{"compound": "GaCo8Hf3", "space_group": "R3m", "method": "r²SCAN", "resistivity times mean free path along worst axis [×10⁻¹⁶ Ω m²]": 19.9, "spin polarisation of current [%]": 35}
{"compound": "C28H18N6", "space_group": "P-1", "method": "r2SCAN+rVV10", "mean Bader basin volume (C) [Å³]": 9.5, "mean Bader basin volume (H) [Å³]": 5.8, "mean Bader basin volume (N) [Å³]": 19.6}
{"compound": "SnCu8S8", "space_group": "P-4m2", "method": "r²SCAN", "interband ε2 (0.5 eV)": 36, "interband ε2 (0.75 eV)": 13, "interband ε2 (1 eV)": 6.4, "interband ε2 (1.25 eV)": 2.9, "interband ε2 (1.5 eV)": 1.5, "interband ε2 (2 eV)": 1.9}
{"compound": "Eu2CuO4", "space_group": "I4/mmm", "method": "HSE", "calculated least direct gap [eV]": 2.89}
{"compound": "Mg4Sc3S8", "space_group": "C2/m", "method": "r²SCAN", "colour CIELAB (L*)": 49, "colour CIELAB (a*)": -1, "colour CIELAB (b*)": -7, "colour CIELAB (C*)": 8}
{"compound": "Sr3Sc2O5Te", "space_group": "P4/mmm", "method": "r2SCAN shifted to the HSE06 gap", "refractive index at 589 nm (across c)": 2.22, "refractive index at 589 nm (along c)": 2.24}
{"compound": "Nb2Sr4O9", "space_group": "Immm", "method": "HSE", "calculated band gap [eV]": 4.36}
{"compound": "ZrSrSiO5", "space_group": "C2/c", "method": "r²SCAN", "electron effective mass [m_e]": 1.40}
{"compound": "Ru2SrGe2B", "space_group": "P4/mmm", "method": "r²SCAN", "field gradient Vzz (Sr) [×10²¹ V/m²]": -3.60, "field gradient's asymmetry (Sr)": 0.00, "quadrupole coupling size (Sr) [MHz]": 26.5, "highest NQR line (Sr) [MHz]": 4.42, "field gradient Vzz (Ru) [×10²¹ V/m²]": 5.21, "field gradient's asymmetry (Ru)": 0.30}
{"compound": "CsYVBr6", "space_group": "P312", "method": "r2SCAN+U+rVV10", "quadrupole coupling size (Br) [MHz]": 87.4, "highest NQR line (Br) [MHz]": 45.3}
{"compound": "CeLa2Cs2Se6", "space_group": "C2/m", "method": "r2SCAN+rVV10", "electron density of states mass [m_e]": 32, "effective density of conduction states at 300 K [per cm³]": 4.5e+21, "distance to the next conduction band [eV]": 0.14, "hole mass [m_e]": 1.9, "hole density of states mass [m_e]": 3.3, "effective density of valence states at 300 K [per cm³]": 1.5e+20}
{"compound": "MgAg2Au3", "space_group": "Cmmm", "method": "r²SCAN", "nearest neighbours (Mg–Au) [Å]": 2.82, "nearest neighbours (Ag–Au) [Å]": 2.85}
{"compound": "In5FeLa", "space_group": "P4/mmm", "method": "r²SCAN", "log moment slope with log volume": 0.70, "hydrostatic bulk modulus [GPa]": 59.4}
{"compound": "MnMgAs", "space_group": "P4/nmm", "method": "r²SCAN", "electrons per atom (filled shells, Mn 3d)": 5.8, "band centre from the Fermi level (filled shells, Mn 3d) [eV]": -3.05, "electrons per atom (filled shells, As 4s)": 1.7, "band centre from the Fermi level (filled shells, As 4s) [eV]": -12.26, "electrons per atom (filled shells, As 4p)": 4.6, "band centre from the Fermi level (filled shells, As 4p) [eV]": -4.27}
{"compound": "PdZr2N", "space_group": "Cmcm", "method": "r²SCAN", "unscreened plasma energy of free electrons [eV]": 3.99, "least unscreened plasma energy over polarisations [eV]": 3.56, "lowest plasmon [eV]": 13.83, "plasmonic quality −ε1/ε2 at 633 nm": 0.02, "sunlight absorbed by an opaque piece [%]": 45, "daylight through a 10 nm film [%]": 25}
{"compound": "Y8Te4SeS3", "space_group": "R-3m", "method": "r2SCAN+rVV10", "colour CIELAB (L*)": 71, "colour CIELAB (a*)": 1, "colour CIELAB (b*)": 18, "colour CIELAB (C*)": 18}
{"compound": "Ac4CeN5", "space_group": "I4", "method": "r²SCAN", "nearest neighbours (Ce–N) [Å]": 2.29, "nearest neighbours (Ac–N) [Å]": 2.59}
{"compound": "AuCsO", "space_group": "I4/mmm", "method": "r2SCAN+rVV10", "energy above hull [meV/atom]": 0.0, "cohesive energy [eV/atom]": 3.43, "density [g/cm³]": 7.35, "formation energy with spin-orbit coupling [eV/atom]": -0.947, "experiment": "AuCsO (tetragonal, KAgO type, I-4): density = 7.26 g/cm³ (directly measured density)"}
{"compound": "Sn3GaRh2Ca2", "space_group": "Cm", "method": "r²SCAN", "electrons per atom (filled shells, Rh 4d)": 8.6, "band centre from the Fermi level (filled shells, Rh 4d) [eV]": -2.43, "electrons per atom (filled shells, Ga 4s)": 1.3, "band centre from the Fermi level (filled shells, Ga 4s) [eV]": -6.37, "electrons per atom (filled shells, Ga 4p)": 2.3, "band centre from the Fermi level (filled shells, Ga 4p) [eV]": -2.79}
{"compound": "AuYGeS3", "space_group": "Cmcm", "method": "r²SCAN", "electron density of states mass [m_e]": 1.0, "effective density of conduction states at 300 K [per cm³]": 2.6e+19, "distance to the next conduction band [eV]": 0.82, "hole mass [m_e]": 0.56, "hole density of states mass [m_e]": 0.71, "effective density of valence states at 300 K [per cm³]": 1.5e+19}
{"compound": "ScPrGe", "space_group": "I4/mmm", "method": "r²SCAN", "nearest neighbours (Sc–Ge) [Å]": 2.91, "nearest neighbours (Pr–Ge) [Å]": 3.20}
{"compound": "AuLiF5", "space_group": "P-1", "method": "r²SCAN", "electron density of states mass [m_e]": 22, "effective density of conduction states at 300 K [per cm³]": 2.7e+21, "distance to the next conduction band [eV]": 0.00, "hole mass [m_e]": 11, "hole density of states mass [m_e]": 16, "effective density of valence states at 300 K [per cm³]": 1.5e+21}
{"compound": "NpAc3P2N8", "space_group": "P-3m1", "method": "r²SCAN", "electron effective mass [m_e]": 3.60}
{"compound": "Tc2CdSrO8", "space_group": "I-4", "method": "r²SCAN", "volume [Å³/atom]": 13.5}
{"compound": "α-stannous fluoride", "method": "r²SCAN", "hole mass (at 7° from [101]) [m_e]": 0.73, "hole mass (along b) [m_e]": 1.2, "hole mass (at 9° from [10−1]) [m_e]": 4.5}
{"compound": "PdTl2ICl3", "space_group": "Amm2", "method": "HSE", "calculated band gap [eV]": 1.63}
{"compound": "WTlKF6", "space_group": "P-31c", "method": "r2SCAN+U", "electrons per atom (filled shells, W 5d)": 3.3, "band centre from the valence band top (filled shells, W 5d) [eV]": -4.09, "electrons per atom (filled shells, F 2p)": 5.6, "band centre from the valence band top (filled shells, F 2p) [eV]": -5.05}
{"compound": "Er2O2CN2", "space_group": "P-3m1", "method": "GW (G₀W₀@r2SCAN)", "remark": "4f levels left out", "calculated least direct gap [eV]": 6.02, "quasiparticle weight at valence top": 0.80, "quasiparticle weight at conduction bottom": 0.86}
{"compound": "TiHfSbAs", "space_group": "P63mc", "method": "r²SCAN", "calculated band gap [eV]": 0.00}
{"compound": "La2GeNbN5", "space_group": "Cmc21", "method": "r²SCAN", "field gradient Vzz (Ge) [×10²¹ V/m²]": 9.24, "field gradient's asymmetry (Ge)": 0.10, "quadrupole coupling size (Ge) [MHz]": 43.8, "highest NQR line (Ge) [MHz]": 7.30, "field gradient Vzz (Nb) [×10²¹ V/m²]": 4.68, "field gradient's asymmetry (Nb)": 0.72}
{"compound": "Zr6Sb2P", "space_group": "P-62m", "method": "r²SCAN", "elastic constant (C11) [GPa]": 188, "elastic constant (C12) [GPa]": 98.3, "elastic constant (C13) [GPa]": 94.6, "elastic constant (C33) [GPa]": 180, "elastic constant (C44) [GPa]": 74.7}
{"compound": "La5Sb4Te", "space_group": "Immm", "method": "r2SCAN+rVV10", "volume [Å³/atom]": 34.6}